| Formula | Space group | Theory | Band gap by HSE06 with spin-orbit coupling [eV] | Topological band gap by HSE06 [eV] |
|---|---|---|---|---|
| InSbTe₃ | R3m | HSE06 with spin-orbit coupling | 0.00 | 0.00 |